Crystal & Symmetry & Functional & Remark & ΔH$_{mix}$ relative to Ca$_{2}$Pb$_{4}$Te$_{3}$Se$_{3}$ (Pmmm) and Ca$_{2}$Pb$_{4}$Se$_{3}$S$_{3}$ (Pmmm) [meV per atom] \\
\hline
Ca$_{2}$Pb$_{4}$TeSe$_{3}$S$_{2}$ & Pmm2, #25 & LDA & doubtful: it includes the strain energy of another functional's geometry & -0.400 \\